Computed values

Rh3HfB (Pm-3m, #221) / MS2 / volume 13.5 Å³ per atom
Al5P2As2Sb (R3m, #160) / HSE06 / calculated smallest direct gap 1.499 eV / hole mass (harmonic mean over directions) 0.289 m_e
InZnLaSr (F-43m, #216) / PBEsol / elastic Debye temperature 214.5 K
InKRb2I3Br (Pm, #6) / r²SCAN / volume 45.1 Å³ per atom
Al2GaInSb2As2 (Cm, #8) / PBEsol (remark: without LO-TO splitting) / highest zone-center phonon frequency 333 cm⁻¹
Pt3Ta2 (I4/mmm, #139) / HSE06 / volume 15.9 Å³ per atom
4H-Cu (P63/mmc) / r²SCAN (remark: doubtful: the k-mesh, or the interpolation on it, may be too coarse) / thermal expansion coefficient across the c axis at 300 K 13.35 10⁻⁶/K / thermal expansion coefficient along the c axis at 300 K 16.51 10⁻⁶/K [experiment: Cu (Fm-3m): linear thermal expansion coefficient = 17 10⁻⁶/K (annealed); Cu (fcc, Fm-3m): linear thermal expansion coefficient = 16.5 10⁻⁶/K (298 K)]
AlInSc2N4 (P2/m, #10), +3.6% uniaxial strain along [100], other dimensions held / PBEsol / energy relative to the unstrained cell 16.00 meV/atom / uniaxial stress, positive in tension 12.78 GPa